Calculated properties

## bare W(110), bis(ethylcyclopentadienyl)ruthenium adsorbed, 1.13 nm² cell
transition-state theory on rev-vdW-DF2//r2SCAN+rVV10 results
remark: this method missed its lab check on desorption; crowded by its periodic images; the adsorbed molecule has a nearly broken bond
Arrhenius desorption activation energy of the intact molecule at 250 °C: 3.99 eV
log10(k_des/s⁻¹) for molecular desorption at 150 °C: -28.6
log10(k_des/s⁻¹) for molecular desorption at 250 °C: -19.5
log10(k_des/s⁻¹) for molecular desorption at 350 °C: -13.4
log10(k_des/s⁻¹) for molecular desorption at 450 °C: -9.0

## amorphous Al2O3 surface with an OH density of 7.2 nm⁻², HfCl4 adsorbed on a full inhibitor layer of ethanol (bound by EtOH + OH* → C2H5O* + H2O; 5.4 per nm²), surface cell area 1.11 nm²
transition-state theory on r2SCAN+rVV10 results
remark: not checked against measurements; one patch of a glass that a learned potential made; the slab has a lower form; with estimated vibrations
Arrhenius desorption activation energy of the intact molecule at 250 °C: 0.89 eV
log10(A_des / s⁻¹) for molecular desorption at 250 °C: 17.0
log10(k_des/s⁻¹) for molecular desorption at 150 °C: 6.4
log10(k_des/s⁻¹) for molecular desorption at 250 °C: 8.5
log10(k_des/s⁻¹) for molecular desorption at 350 °C: 9.8

## pristine Ru(0001), tetrakis(dimethylamido)zirconium adsorbed, surface cell area 1.01 nm²
transition-state theory on r2SCAN+rVV10 results
remark: crowded by its periodic images
Arrhenius desorption activation energy of the intact molecule at 250 °C: 4.10 eV
log10(A_des / s⁻¹) for molecular desorption at 250 °C: 23.8
log10(k_des/s⁻¹) for molecular desorption at 150 °C: -25.0
log10(k_des/s⁻¹) for molecular desorption at 250 °C: -15.6
log10(k_des/s⁻¹) for molecular desorption at 350 °C: -9.3
log10(k_des/s⁻¹) for molecular desorption at 450 °C: -4.8

## amorphous SiO2 surface with an OH density of 4.1 nm⁻², diethylzinc adsorbed on a full inhibitor layer of (dimethylamino)trimethylsilane (bound by SiMe3(NMe2) + H* → SiC3H9* + C2H7N; 2.8 per nm²), less one molecule per cell,, surface cell area 1.45 nm²
transition-state theory on optB88-vdW//r2SCAN+rVV10 results
remark: not checked against measurements; one patch of a glass that a learned potential made; the slab has a lower form; with estimated vibrations
Arrhenius desorption activation energy of the intact molecule at 250 °C: 0.79 eV
log10(k_des/s⁻¹) for molecular desorption at 150 °C: 7.6
log10(k_des/s⁻¹) for molecular desorption at 250 °C: 9.4
log10(k_des/s⁻¹) for molecular desorption at 350 °C: 10.6

## pristine Mo(110), MoCl5 adsorbed on a full inhibitor layer of HCOOH (bound by HCOOH → CHO2* + ½ H2; 7.2 per nm²), less one molecule per cell,, surface cell area 1.54 nm²
transition-state theory on optB88-vdW//r2SCAN+rVV10 results
remark: not checked against measurements; with estimated vibrations
Arrhenius desorption activation energy of the intact molecule at 400 °C: 2.13 eV
log10(k_des/s⁻¹) for molecular desorption at 250 °C: -2.5
log10(k_des/s⁻¹) for molecular desorption at 400 °C: 2.1
log10(k_des/s⁻¹) for molecular desorption at 550 °C: 5.0

## amorphous Si3N4 with 4.3 NH2 and 4.3 NH per nm², CF3C2H4SH adsorbed, 1.16 nm² cell
transition-state theory on HSE06-D3(BJ)//r2SCAN+rVV10 results
remark: not checked against measurements; one patch of a glass that a learned potential made; the slab has a lower form
Arrhenius desorption activation energy of the intact molecule at 250 °C: 0.76 eV
log10(k_des/s⁻¹) for molecular desorption at 150 °C: 8.4
log10(k_des/s⁻¹) for molecular desorption at 250 °C: 10.2
log10(k_des/s⁻¹) for molecular desorption at 350 °C: 11.4
log10(k_des/s⁻¹) for molecular desorption at 450 °C: 12.2

## bare TiN(100), bis(cyclopentadienyl)ruthenium adsorbed on a full inhibitor layer of 3-hexyne (bound by hexyne → C6H9* + ½ H2; 2.8 per nm²), 1.78 nm² cell
transition-state theory on rev-vdW-DF2//r2SCAN+rVV10 results
remark: not checked against measurements; its electronic state is in doubt; with estimated vibrations
Arrhenius desorption activation energy of the intact molecule at 250 °C: 0.44 eV
log10(k_des/s⁻¹) for molecular desorption at 150 °C: 11.0
log10(k_des/s⁻¹) for molecular desorption at 250 °C: 12.1
log10(k_des/s⁻¹) for molecular desorption at 350 °C: 12.7

## hydroxylated monoclinic ZrO2(-111) with 4.5 bridging OH nm⁻², MoO2Cl2 adsorbed on a full inhibitor layer of (dimethylamino)trimethylsilane (bound by SiMe3(NMe2) + H* → SiC3H9* + C2H7N; 3.0 per nm²), less one molecule per cell,, surface cell area 1.33 nm²
transition-state theory on HSE06-D3(BJ)//r2SCAN+rVV10 results
remark: not checked against measurements; with estimated vibrations
Arrhenius desorption activation energy of the intact molecule at 400 °C: 2.18 eV
log10(k_des/s⁻¹) for molecular desorption at 250 °C: -2.4
log10(k_des/s⁻¹) for molecular desorption at 400 °C: 2.3
log10(k_des/s⁻¹) for molecular desorption at 550 °C: 5.3

## amorphous HfO2 surface with an OH density of 6.7 nm⁻², MoO2Cl2 adsorbed on a full inhibitor layer of acetylacetone (enol) (bound by Hacac + OH* → C5H7O2* + H2O; 3.3 per nm²), surface cell area 1.19 nm²
transition-state theory on HSE06-D3(BJ)//r2SCAN+rVV10 results
remark: not checked against measurements; one patch of a glass that a learned potential made; with estimated vibrations
Arrhenius desorption activation energy of the intact molecule at 400 °C: 0.64 eV
log10(k_des/s⁻¹) for molecular desorption at 250 °C: 10.2
log10(k_des/s⁻¹) for molecular desorption at 400 °C: 11.6
log10(k_des/s⁻¹) for molecular desorption at 550 °C: 12.5

## pristine Cu(111), bis(ethylcyclopentadienyl)ruthenium adsorbed on a full inhibitor layer of HCOOH (bound by HCOOH → CHO2* + ½ H2; 6.7 per nm²), surface cell area 1.48 nm²
transition-state theory on rev-vdW-DF2//r2SCAN+rVV10 results
remark: not checked against measurements; with estimated vibrations
Arrhenius desorption activation energy of the intact molecule at 250 °C: 0.73 eV
log10(k_des/s⁻¹) for molecular desorption at 150 °C: 9.5
log10(k_des/s⁻¹) for molecular desorption at 250 °C: 11.2
log10(k_des/s⁻¹) for molecular desorption at 350 °C: 12.3

## pristine Pt(111), MoCl5 adsorbed on a full inhibitor layer of 3-hexyne (bound by hexyne → C6H9* + ½ H2; 3.0 per nm²), surface cell area 1.67 nm²
transition-state theory on rev-vdW-DF2//r2SCAN+rVV10 results
remark: not checked against measurements; each molecule is taken to wait as the bound ion; the adsorbed precursor is ionized, so this holds only at about one per cell; with estimated vibrations
Arrhenius desorption activation energy of the intact molecule at 400 °C: 1.24 eV
log10(k_des/s⁻¹) for molecular desorption at 250 °C: 4.9
log10(k_des/s⁻¹) for molecular desorption at 400 °C: 7.6
log10(k_des/s⁻¹) for molecular desorption at 550 °C: 9.3

## Cu2O(100) with 5.6 bridging OH per nm² (a model of copper's native oxide), MoO2Br2 adsorbed, 1.43 nm² cell
transition-state theory on optB88-vdW//r2SCAN+rVV10 results
remark: not checked against measurements; an electron probably moves on adsorption; its electronic state is in doubt
Arrhenius desorption activation energy of the intact molecule at 250 °C: 0.99 eV
log10(k_des/s⁻¹) for molecular desorption at 150 °C: 5.9
log10(k_des/s⁻¹) for molecular desorption at 250 °C: 8.2
log10(k_des/s⁻¹) for molecular desorption at 350 °C: 9.7
log10(k_des/s⁻¹) for molecular desorption at 450 °C: 10.7